DFT results

[CCSD(T)//ωB97X-D3(BJ)] gas-phase ion-pair formation e⁻ + GaMe(vinyl) → GaMe⁺ + C2H3⁻ + e⁻ (remark: not checked against measurements): minimum energy thermochemically required for the reaction at 0 K = 8.95 eV
[CCSD(T)//ωB97X-D3(BJ)] gaseous RhI, name: rhodium monoiodide (remark: not checked against measurements; includes a large, rough spin-orbit shift): IP_vert = 8.26 eV
[r²SCAN+rVV10] alpha-cristobalite SiO₂ (101) surface carrying 4.9 × 10¹⁴ OCH₃/cm², band of the Si-O stretch of O bonded to C and Si (mixed with the motion of the slab's own bonds; O-C stretch of CH3 bonded to O; 8 modes per cell), 1.6 nm² cell (remark: not checked against measurements; less sure, as it couples to atoms that were held): infrared intensity per cell for polarization perpendicular to the surface = 180 km/mol
[rev-vdW-DF2 on r²SCAN+rVV10 geometries] silicon-rich hydrogenated amorphous silicon nitride (SiN:H) with 13% H (modelled as Si52N56H16), reaction Si-Si + H2O → Si-OH + H-Si of one molecule with one Si-Si bond, at one 2.6 Å bond picked for a low transition state, with the attacked Si bonded to 2 N and 2 Si, and the leaving Si to 1 N and 3 Si at angles of 109°, 112° and 126° to the bond (remark: not checked against measurements; the glass is a bond-switching model): energy of the pre-reaction complex relative to the gas-phase molecule and the bare glass = -0.67 eV
[HSE06+rVV10 on r²SCAN+rVV10 geometries] single lead adatom on suspended monolayer HfS₂ (1T polytype) without defects, where it lands, in a periodic sheet of 48 atoms (remark: the spin state depends on the k-mesh): HOMO energy relative to the vacuum level on the atom's side = -4.43 eV, E_LUMO vs. vacuum level on the side with the atom = -4.16 eV
[DD-PBE0] O_i in a-In-Ga-Zn-O (In:Ga:Zn = 2:1:1), at a site where it rests at charge 0 as a peroxide ion, with O bonded to Ga at 1.87 Å, In at 2.22 Å, and O bonded to Zn at 2.12 Å, In at 2.13 Å, In at 2.50 Å (remark: a learned potential made the glass; not checked against measurements, and a related check on crystals missed; a single hole may be bound too weakly; one site in one model; includes a lasting rearrangement of the glass): transition level ε(0/-) measured down from the CBM = 1.06 eV, transition level ε(-/2-) measured down from the CBM = 1.69 eV, transition level ε(0/-) measured from the VBM = 2.25 eV, transition level ε(-/2-) measured from the VBM = 1.63 eV
[LAK on r²SCAN geometries] amorphous In-Ga-Zn oxide (In:Ga:Zn = 1:2:1), In atom (neighbours O at 2.10, 2.14, 2.16 and 2.17 Å; nearest metal Ga at 2.98 Å; 1.85 Å from the defect) at an O vacancy (charge +1; the missing O was bonded to 1 In and 2 Ga; nearest metals Ga at 1.7 Å, In at 1.8 Å, Ga at 2.8 Å, Zn at 3.3 Å and Ga at 3.4 Å) (remark: a learned potential made the glass; this form is never the stable one in HSE06): s-channel spin population in the atom's projector augmented-wave sphere = 0.078 electrons, p-orbital spin population in the atom's PAW sphere = 0.064 electrons, d contribution to the atomic spin moment inside the PAW sphere = 0.006 electrons
[r²SCAN-D4/SMD//B3LYP-D4] NH₃-induced splitting of SiF₃-OSi(OH)₃ (SiO₂ model cluster) at its Si–O bond under aqueous conditions, 3 further explicit waters, etchant at 1 mol/L, associative path (remark: this method missed its lab check; the change with temperature is unreliable): base-10 logarithm of the per-bond Eyring rate in s⁻¹ at 80 °C and an etchant concentration of 1 mol L⁻¹ = 2.2
[r²SCAN ΔSCF on r²SCAN+rVV10 geometries] (1̄11)-oriented monoclinic HfO₂ after surface hydroxylation (2.3 × 10¹⁴ terminal and 2.3 × 10¹⁴ bridging OH groups/cm²), B atom (bonded to 3 Cl, and to O of the surface) of intact adsorbed BCl3, coverage 0.76 per nm² (remark: not checked against measurements; a bond of the surface opens): B 1s chemical shift referenced to the boron atom bonded to 3 Cl in the free BCl₃ molecule = -2.11 eV, initial-state contribution to the B 1s core-level shift relative to B bonded to 3 Cl in gas-phase BCl₃ = -0.75 eV, core-hole screening part of the B 1s CLS relative to B coordinated to 3 Cl in an isolated BCl₃ molecule = -1.36 eV
[transition-state theory on rev-vdW-DF2//r²SCAN+rVV10] amorphous Al₂O₃ with 7.2 OH/nm², reaction O-H* + MoO2Cl2 → O-MoO2Cl* + HCl at a full inhibitor layer of butyl(dimethylamino)dimethylsilane (bound by SiMe2(nBu)(NMe2) + H* → SiC6H15* + C2H7N; 2.7 per nm²), less one molecule per cell,, 1.11 nm² cell, gas at 10 Pa (remark: not checked against measurements; one patch of a glass that a learned potential made; the reference layer relaxed to a lower form; the slab has a lower form; with estimated vibrations): log10 of the net rate per site in s⁻¹ at 250 °C, for this reaction in the absence of competing ones = -2.0, log10 of the net rate per site in s⁻¹ at 400 °C, for this reaction in the absence of competing ones = -1.8, log10 of the net rate per site in s⁻¹ at 550 °C, for this reaction in the absence of competing ones = -1.7
[HSE06 on r²SCAN geometries] amorphous In-Ga-Zn-O (In:Ga:Zn = 2:2:1), O atom (bonded to 2 In and 1 Ga; 3.04 Å from the defect) at interstitial H (charge +1; as a hydroxyl; nearest metals Ga at 2.5 Å, Zn at 2.6 Å, In at 2.8 Å, In at 2.8 Å and In at 3.0 Å) (remark: such values missed their lab check; a learned potential made the glass): nuclear quadrupole coupling constant C_Q of ¹⁷O = 5.82 MHz
[HSE06 + one-dimensional multiphonon theory] wurtzite AlN in P63mc, N on Al's site, net spin 1 μB at charge +3 and 0 μB at charge +2, in a metastable form at charge +2 (remark: the repulsion is overstated; such values missed their lab check badly, and real capture can be far faster): hole capture cross section by direct multiphonon emission at room temperature for the defect in charge state +2 = 5.3e-21 cm², hole capture cross section by direct multiphonon emission at 150 K for the defect in charge state +2 = 1.3e-22 cm², hole capture cross section by direct multiphonon emission at 450 K for the defect in charge state +2 = 3e-20 cm², hole capture coefficient Cp at room temperature by direct multiphonon capture, initial charge state +2 = 4.9e-14 cm³/s, apparent activation energy Eσ for hole capture at charge +2, from the cross-section near 300 K = 0.12 eV